crystal  space group  case  functional  theoretical smallest direct gap [eV]  measured
rutile SnO2  P42/mnm  +1.2% uniaxial strain along [001]  GW (G₀W₀@r2SCAN)  2.856  SnO2 (P42/mnm): band gap = 3.6 eV (n-type)